When BaSrCaAg3O6 [Cm] is calculated with SevenNet-l3i5 (machine-learned potential) (remark: doubtful: the cell and its end members may not have kept one structure), the energy of mixing ΔE_mix (reference states: BaSr2Ag3O6 and BaCa2Ag3O6, both in space group C2/m) is -0.817 meV/atom.